Calculations on the short-circuited Mo(110)/Pca2_1-HfO2(001)/Mo(110) heterostructure (8 cation planes thick, bcc Mo strained to fit the film, abrupt single-domain model, polarization counted from cubic fluorite, with 1/2 O added and 1/2 H added for each outermost cation at its top interface, polarized away from the top interface) with PBEsol with a finer k-mesh on r²SCAN+rVV10 geometries (remark: not checked against measurements; includes any change in the interface's reconstruction) yield an energy change from the stoichiometric interface (relative to O2 and H2 at 0 K, uncorrected) of -4.44 eV per OH added.
Calculations on the short-circuited Ru(0001)/Pca2_1-ZrO2(111)/Ru(0001) heterostructure (6 cation planes thick, hcp Ru strained to fit the film, abrupt single-domain model, polarization counted from cubic fluorite, with 1/2 O added and 1/2 H added for each outermost cation at its top interface, polarized toward the top interface) with PBEsol with a finer k-mesh on r²SCAN+rVV10 geometries (remark: not checked against measurements; includes any change in the interface's reconstruction) yield an energy change from the stoichiometric interface (relative to O2 and H2 at 0 K, uncorrected) of -3.30 eV per OH added.